DD-PBE0 on HSE06 geometries gives a vacancy of O next to interstitial H in monoclinic ZrO2 [P21/c] (charge -2, spin 1/2, on the O site with 4 Zr at a mean 2.21 Å, about C1 symmetry, nucleus: Zr with 6 O at 2.08 to 2.27 Å, 3.44 Å from the atom with the most spin) (remark: hardly checked against measurements for such a metal; much of the isotropic part may be the PAW potential's error; the isotropic part is numerically unsure by about 3 MHz; the orbital term is left out, and may be large; the isotropic part lacks core polarization) a ⁹¹Zr Fermi contact term A_iso of -21.6 MHz.